Calculated properties

InGa3P4 in P3m1 | HSE | calculated minimum direct band gap 1.669 eV